formula; system; theory; remark; result
bixbyite In₂O₃; substitutional calcium on the indium site (Ca_In), charge +1, spin 1, on the In site with 6 O at a mean 2.18 Å, about Ci symmetry; r2SCAN on HSE06 geometries; a lower, rearranged state exists; "spin population summed over all Ca atoms -0.01 electrons; spin population summed over all In atoms -0.06 electrons; spin population summed over all O atoms 2.06 electrons"
Si; interstitial calcium (Caᵢ), charge +1, spin 1/2, about C3v symmetry; DD-PBE0 on HSE06 geometries; probably depends on the cell's size; "spin population summed over all Ca atoms 0.07 electrons; spin population summed over all Si atoms 0.93 electrons"